Calculated properties

We ran DFT (PBEsol) on Cu substituting for Ga in Co3GaAl2 (P4/mmm) (1 in 4) and found that its density of states within about 0.4 eV of the Fermi level is 0.490 states/eV per atom.

We ran DFT (LDA) on a substitutional Ir impurity at the Co site (8-fold site) in Co3Cu2Al8 (Cmmm, orthorhombic) (sublattice concentration 1/6) and found that its density of states within about 0.4 eV of the Fermi level is 0.367 states/eV per atom.

When a neutral C vacancy defect (site 1 of 3) in Ti3Nb2Al2C3 (R3m, rhombohedral) (40-atom host supercell) is calculated with r2SCAN+D3(BJ), the density of states within about 0.4 eV of the Fermi level is 0.381 states/eV per atom.

We ran r2SCAN+SOC on Pt9AuCu2 (P4/mmm) and found that its density of states within about 0.4 eV of the Fermi level is 0.858 states/eV per atom.

When a neutral Rh-on-Mg antisite in Mg3RhPd2Ga3 (P-62m, hexagonal) (27-atom host supercell) is calculated with hybrid DFT (HSE06) (remark: doubtful: the cells may differ in a second way, such as a distortion that only some of them made, so their differences needn't come from the stated change), the density of states within about 0.4 eV of the Fermi level is 0.259 states/eV per atom.

We ran r2SCAN+D3(BJ) on Pd9PtAl4 (P1, triclinic) (close dopant pair) and found that its density of states within about 0.4 eV of the Fermi level is 0.339 states/eV per atom.

We ran r2SCAN+rVV10 on a substitutional Bi impurity at the Co site in chi-WCo3 (sublattice concentration 1/18) and found that its density of states within about 0.4 eV of the Fermi level is 0.672 states/eV per atom, its spin polarisation near the Fermi level is 9.02 %, its net spin moment of the cell is 10.02 μB and its largest spin moment on one atom is 1.091 μB.

We ran MS-B86bl on a neutral C interstitial in Y3O (P6322, hexagonal) (24-atom host supercell) and found that its density of states within about 0.4 eV of the Fermi level is 1.044 states/eV per atom.